Zr5Ga3 in P63/mcm by r²SCAN → width of the energy window where the principal components of Re ε differ in sign 0.00 eV, chroma in the L*a*b* color space 13, CIE L* 80, a* -3, b* component in CIE L*a*b* color space 12, lowest principal plasma energy 1.90 eV
Y2SnC in P63/mmc by r2SCAN+rVV10, for the best-conducting or the mean polarisation → interband onset energy (interband ε₂ = 1, best-conducting or average polarisation) 0.79 eV, lowest plasmon excitation energy (polarization-averaged or polarized along the best-conducting direction) 13.46 eV
Mg3GeSe4 in R3m by r2SCAN+rVV10 → calculated electronic band gap 0.17 eV
CdZnTi2O6 in R3 by r²SCAN → E_form -2.56 eV per atom
AlVO4 (aluminium vanadate) in P-1, temperature: 600 by Boltzmann equation in r2SCAN → avg. lattice thermal conductivity (LTC) at 600 K with the r2SCAN meta-GGA 4.1 W/(m K), smallest eigenvalue of the κL tensor at 600 K (r2SCAN-BTE) 3.61 W/(m K), ratio of maximum to minimum directional lattice thermal conductivity at 600 K from the Boltzmann transport equation with the r2SCAN functional 1.24, average phonon broadening relative to mode frequency at 600 K from the BTE with the r2SCAN functional 3.1 %, r2SCAN BTE coherent share of κ_lat at 600 K 25 %
NaCu2NbS4 in P-42m by r²SCAN → electronic contribution to the dielectric constant from r2SCAN 4.81
Rb2NiP2 in Cmcm by r2SCAN+rVV10 → calculated electronic band gap 0.70 eV
Ti4N3 in Pm-3m by r²SCAN → E_form -1.66 eV per atom
TaIn3 in I4/mmm by r²SCAN → volume per atom 20.7 Å³/atom
BaHf2GeS6 in Pmc21 by r²SCAN → volume per atom 24.3 Å³/atom
NaScAl6 in Fm-3m by GGA-PBEsol → ρ_calc 2.73 g/cm^3, total DOS at the Fermi energy 0.33 per eV per atom
RbNbO3 (rubidium niobate) in R3m by HSE → electronic dielectric constant 4.26, lowest optical phonon frequency at Γ 162 cm-1, frequency of the highest optical mode at the Γ point (LO–TO splitting included) 802 cm-1
LiInI in I4/mmm by r2SCAN+rVV10 → ρ_calc 4.96 g/cm^3, ΔE vs. competing phases 55 meV/atom, E_coh per atom 2.76 eV per atom, total DOS at the Fermi energy 0.12 per eV per atom
Cs2LiYF6 in Fm-3m by HSE (remark: without LO-TO splitting) → ω_max(Γ) 446 cm-1
Pb2SnBr6 in I4/mmm by r2SCAN+rVV10 (remark: without LO-TO splitting) → ω_max(Γ) 140 cm-1
LiTiIr2 in I4/mmm, element: Ir by r²SCAN → avg. screening shift (Ir 4f7/2) 0.23 eV
NaBiSb2Te2 in P3m1 by r²SCAN → volume per atom 31.9 Å³/atom
trirutile-type Al2TeO6 by an optimally tuned hybrid with spin-orbit coupling → calculated electronic band gap 5.43 eV
Ag3I2Cl in R3m by HSE → calculated direct band gap 2.39 eV
AlSnTe in R-3m, temperature: 600, doping: 20 by a relaxation time of 10 fs in r2SCAN with spin-orbit coupling → power factor S²σ at optimal electron doping at 600 K for a relaxation time of 10 fs 38.1 μW/(cm K²)
Zn2NF (zinc nitride fluoride) in Pmc21 by the Wannier-Mott model (on r2SCAN's masses and permittivity) → Wannier-Mott exciton binding energy 0.180 eV, Wannier-Mott exciton radius 9.9 Å
Tl2O (thallous oxide) in P63/mmc by DD-r2SCANH with spin-orbit coupling → calculated electronic band gap 0.66 eV
PdP4S5 in Pbca by r2SCAN+rVV10 (remark: without LO-TO splitting) → ω_max(Γ) 496 cm-1
ScO(OH) (scandium oxyhydroxide) in R3m by r²SCAN → energy gain from the polar distortion 31.9 meV/atom, polarisation switching energy barrier Eb 31.9 meV/atom